Crystal, Space group, Case, Method, Remark, Calculated band gap [eV], experimental value
tetragonal GaTlSeTe, P4/mbm, -, LDA, -, 0.37, -
T1-phase sodium metaniobate, -, "biaxial ε∥ = -4.5%, (001) plane", HSE06@PBE, -, 3.66, "unstrained NaNbO3 (perovskite, Pbcm): band gap = 3.3 eV"
tetragonal NbTiC2, P4/mmm, 1.5 GPa, revPBE, -, 0.00, -
orthorhombic SnPbSSe, Amm2, 4 GPa, PBE0@PBE, -, 1.40, -
cubic AlSc, Fd-3m, -, r²SCAN, -, 0.00, -
orthorhombic WMo3S8, Imm2, "+1.5% biaxial strain in (010), no Poisson relaxation", GFN1-xTB (tight binding), doubtful: it relaxed to a cell whose proportions differ from the given one's by over 8%, 0.79, -
tetragonal IrTiSr2S6, I4/m, -, LDA, -, 0.00, -
HgGeSe2, -, sheet, HSE, "doubtful: the step to a band edge, which was taken from another method's bands, may not hold here", 0.53, -